Simulation summary

At the HSE06+BSE level, hexagonal CuCNSe (space group P6$_{3}$mc, No. 186) (on the lattice of CuCNS) shows a median ħω of optical transitions of 5.147 eV.